DFT results

MS-PBEl predicts that manganese aluminum (MnAl) [No. 123] (-1.5% [001] uniaxial strain) has a density of states N(E) averaged over approximately E_F ± 0.2 eV of 0.491 states/eV per atom, an average v_F of 5.045 10⁵ m/s, a spin polarization around the Fermi energy of -41.66 %, a max. atomic spin moment m_s of 2.552 μB, a strain-induced change in total energy of 1.767 meV per atom and a uniaxial stress σ (positive in tension) of -2.203 GPa. In experiments on unstrained MnAl (τ, P4/mmm), the ordered moment is 1.94 μB (for Mn).